trigonal Hf2ZrSe4Te2 [P3m1, #156], -1% (0001) biaxial strain by r²SCAN+D3(BJ) -> calculated E_gap 0.00 eV
rhombohedral ordered Ge0.6Si0.4 [R3m, #160], +3% (100) biaxial strain, out-of-plane dimension fixed by Tersoff (force field) -> strain energy 24.09 meV/atom, mean in-plane stress (negative in compression) 5.569 GPa
orthorhombic Al3AsSb2 [Imm2, #44] by PET-MAD-S 1.6 (machine-learned potential) -> enthalpy of formation -0.36 eV/atom
orthorhombic AuCu3Sn4 [Pmma, #51] by PET-MAD-S 1.6 (machine-learned potential) -> lowest ω_opt(Γ) (< 0 if imaginary) 25.89 cm-1
LuNiGe [Pnma] by DFT (PBE) -> magnetic moment 0.00 μB per atom
tetragonal MoCrNi2 [P4/mmm, #123], -1.2% (001) biaxial strain by PET-MAD-S 1.6 (machine-learned potential) -> strain energy 4.754 meV/atom, mean in-plane stress (negative in compression) -5.441 GPa
tetragonal HfGeO4 [P-42_1m, #113] by SevenNet-l3i5 (machine-learned potential) -> enthalpy of formation -2.50 eV/atom
tetragonal FeCo7 [P4/mmm, #123], uniaxial [100] strain of -0.5% by EAM (force field) -> V/N 11.2 Å³ per atom
cubic LaPd3Se4 [Pm-3n, #223], +1.5% (110) biaxial strain, out-of-plane dimension fixed by PET-MAD-S 1.6 (machine-learned potential) -> strain energy 6.391 meV/atom, mean in-plane stress (negative in compression) 2.968 GPa
Zn5S3SeTe [R3m], -2.4% biaxial strain in the (0001) plane by MACE-MPA-0 (machine-learned potential) -> V/N 21.9 Å³ per atom
tetragonal ordered Zr0.5Ti0.5S2 [P-4m2, #115] by DFT (PBEsol) -> calculated lowest direct bandgap 0.285 eV
HfZr2N3 [P-3m1], +1.2% uniaxial strain along [11-20] by PET-OMAD-S (machine-learned potential) -> strain energy 1.543 meV/atom, axial stress under uniaxial loading (tensile positive) 3.529 GPa
hexagonal NaBaBi [P-62m, #189] by PBE+D3(BJ) -> calculated E_gap 0.38 eV
hexagonal FeNiSn2 [P6/mmm, #191] by PW91 (remark: doubtful: it includes the strain energy of another functional's geometry) -> enthalpy of formation 0.00 eV/atom
trigonal Eu4HgSnS6 [P-3m1, #164] by DFT (r2SCAN) -> calculated E_gap 0.00 eV
hexagonal GeC11 [P-6m2, #187] by PET-OMat-S (machine-learned potential) (remark: doubtful: it includes the strain energy of another functional's geometry) -> enthalpy of formation 0.89 eV/atom